Calculated properties

Task: estimate the DFT-HSE06 result for FeMnZrP<sub>2</sub> (space group I-4m2, no. 119).
Answer: D(E) averaged from about 0.4 eV below to about 0.4 eV above E<sub>F</sub> 0.329 states/eV per atom

Task: estimate the HSEsol result for a (100)-oriented surface of Zn<sub>2</sub>CdMg<sub>2</sub>S<sub>5</sub> (space group I-4m2, no. 119) (thickness t = 7.8 Å).
Answer: IP 6.76 eV

Task: estimate the DFT-HSE06 result for a Cd-for-Mg substitution (next to 4 Pt and 4 Rh) in Pt<sub>2</sub>RhMg<sub>3</sub> (space group P-3m1, no. 164) (1 in every 24 substituted).
Answer: D(E) averaged from about 0.4 eV below to about 0.4 eV above E<sub>F</sub> 0.175 states/eV per atom

Q: What does DFT-PBEsol give for InCuBa<sub>3</sub> (space group C2/m, no. 12)?
A: The cell volume per atom is 39.6 Å³ per atom.

Task: estimate the MACE-MPA-0+D3(BJ) (machine-learned potential) result for HgB<sub>2</sub>C<sub>8</sub>N<sub>8</sub> (space group P-3m1, no. 164).
Answer: lowest optical phonon frequency at Γ (imaginary shown as negative) -65.84 1/cm

Q: What does DFT (LDA) give for a Ge-for-Ga substitution in ordered In<sub>0.75</sub>Ga<sub>0.25</sub>As (space group P3m1, no. 156) (1 in every 4 substituted) (remark: doubtful: the moment doesn't fit the electron count, so bands are partly filled on this k-mesh)?
A: The total magnetic moment per cell is 0.621 μB and the maximum site-projected spin moment is 0.135 μB.

Q: What does MACE-MPA-0 (machine-learned potential) give for the (100) surface of BaScAu (space group P4/nmm) (9.6 Å film)?
A: The E<sub>surf</sub> is 0.55 J m-2.

Q: What does DFT-HSE06 give for a (110)-oriented surface of Ga<sub>4</sub>Co<sub>5</sub>Mg (space group P4/mmm, no. 123) (thickness t = 8.1 Å)?
A: The net spin moment is 0.76 μB/atom.

Q: What does DFT-HSE06 give for PtNiSi<sub>4</sub> (space group P4/mmm, no. 123)?
A: The D(E) averaged from about 0.4 eV below to about 0.4 eV above E<sub>F</sub> is 0.190 states/eV per atom.

Task: estimate the DFT-r2SCAN result for Mg2AuZn3 (space group Fmmm).
Answer: cell length a 5.999 Å, lattice parameter b 8.771 Å and c-axis length 15.28 Å

Q: What does r²SCAN+SOC give for a neutral Cu-site vacancy in CuRh<sub>3</sub>Sc<sub>4</sub> (space group P4/mmm, no. 123) (calculated in a cell of 32 atoms)?
A: The D(E) averaged from about 0.4 eV below to about 0.4 eV above E<sub>F</sub> is 0.494 states/eV per atom.

Task: estimate the DFT-r2SCAN result for a neutral Nb-site vacancy in CuPtNb (space group P-6m2, no. 187) (36-atom cell, chemical potentials of the pure elements) (remark: doubtful).
Answer: defect formation energy 3.31 eV

Task: estimate the DFT-PBEsol result for Mn substituting for Mg in Mg2Pt (space group I4/mcm) (1 in 16).
Answer: ΔE<sub>sub</sub> 1.33 eV

Q: What does DFT-HSE06 give for a (11-20)-oriented surface of GaYN<sub>2</sub> (space group P3m1, no. 156) (thickness t = 5.3 Å)?
A: The calculated electronic band gap is 2.07 eV.

Q: What does MACE-MPA-0 (machine-learned potential) give for Ga<sub>8</sub>ZnNi<sub>6</sub> (space group R-3, no. 148)?
A: The E<sub>form</sub> is -0.39 eV per atom.

Task: estimate the r²SCAN+D3(BJ)-ATM result for a (100)-oriented surface of ordered Zr<sub>0.75</sub>Ti<sub>0.25</sub>O<sub>2</sub> (space group Cmmm, no. 65) (thickness t = 10.1 Å).
Answer: IP 7.38 eV

Q: What does DFT-r2SCAN give for neutral Al on the Cr site (site 1 of 4) in AlCr<sub>8</sub>Zr<sub>3</sub> (space group P3m1, no. 156) (calculated in a cell of 36 atoms)?
A: The D(E) averaged from about 0.4 eV below to about 0.4 eV above E<sub>F</sub> is 0.967 states/eV per atom.

Task: estimate the DFT-r2SCAN result for CuAl2O4 (space group Fd-3m).
Answer: total magnetic moment per cell 8 μB and maximum site-projected spin moment 0.672 μB

Task: estimate the PET-MAD-S 1.6 (machine-learned potential) result for BiPbFr (space group Imm2, no. 44) (remark: doubtful: it relaxed to a cell whose proportions differ from the given one's by over 8%).
Answer: E<sub>form</sub> -0.32 eV per atom

Q: What does DFT-HSE06 give for a (110)-oriented surface of CoRhHfSc (space group F-43m, no. 216) (thickness t = 8.9 Å)?
A: The D(E) averaged from about 0.2 eV below to about 0.2 eV above E<sub>F</sub> is 0.415 states/eV per atom, the spin polarization around the Fermi energy is 4.30 % and the maximum site-projected spin moment is 1.736 μB.

Q: What does AM05 give for GaY<sub>3</sub>Se<sub>4</sub>S<sub>2</sub> (space group P1, no. 1) (remark: doubtful: it includes the strain energy of another functional's geometry)?
A: The Y<sub>3</sub>GaS<sub>6</sub>–Y<sub>3</sub>GaSe<sub>6</sub> mixing energy (Cmc21 endmembers as reference) is 5.628 meV/atom.

Q: What does DFT-PBEsol give for AlV<sub>4</sub>C<sub>2</sub>P (space group P-6m2, no. 187)?
A: The D(E) averaged from about 0.4 eV below to about 0.4 eV above E<sub>F</sub> is 0.498 states/eV per atom.

Q: What does HISS give for a nanosheet of Al<sub>2</sub>S<sub>2</sub>Se (space group C2/m, no. 12) (layer count 2)?
A: The calculated lowest direct band-gap energy E<sub>dir</sub> is 3.630 eV and the hole effective mass (harmonic mean over directions) is 0.395 m_0.

Task: estimate the DFT-r2SCAN result for In<sub>6</sub>Pd<sub>4</sub>Sr (space group I-42m, no. 121).
Answer: cell length a 7.036 Å, c-axis length 10.00 Å, density ρ 8.063 g cm⁻³, ⟨d<sub>NN</sub>⟩ 2.727 Å and minimum nearest-neighbour distance 2.653 Å